| Crystal | Case | Method | Remark | Ge 3d5/2 binding energy (referenced to the vacuum level of the adsorbate-free surface, calibrated to one measured line) [eV] | Ge 3d5/2 relative binding energy (substrate line set to zero) [eV] | Ge 3d5/2 CLS in the initial-state approximation, relative to the substrate peak [eV] | Final-state contribution to the Ge 3d5/2 core-level shift relative to the substrate peak [eV] |
|---|---|---|---|---|---|---|---|
| germanium (100) surface (2×1) whose dimers each carry one hydrogen atom and one OH group, with all the groups on the same side of the row | surface Ge atom (bonded to 3 Ge, and to O of the adsorbate; 2.8 Å below the adsorbate-free surface's top heavy atom) beside reacted O3 (split into O (on Ge) and O2 (on Ge)), coverage 0.78 × 10¹⁴ cm⁻² | r2SCAN ΔSCF on r2SCAN+rVV10 geometries | a 3p hole stands in for the 3d one; other products may be lower | 34.33 | 0.49 | 0.27 | 0.22 |